Calculated properties

an isolated pair of neutral Sr and Ba atoms, lowest electronic state found, spin-unrestricted by scalar-relativistic ωB97M-V (remark: unlike r2SCAN's) => number of excess majority-spin electrons at a distance of 0.6 Å 2, number of excess majority-spin electrons at a distance of 0.7 Å 0.00, number of excess majority-spin electrons at a distance of 1.3 Å 4, number of excess majority-spin electrons at a distance of 1.4 Å 2, number of excess majority-spin electrons at a distance of 1.5 Å 2, number of excess majority-spin electrons at a distance of 1.6 Å 2
gas-phase dissociation AlF3(C2H4)⁺ (in loosely held pieces) → AlF3 + C2H4⁺ by ωB97M-V//ωB97X-D3(BJ) (remark: not checked against measurements) => dissociation energy (T = 0 K) 0.42 eV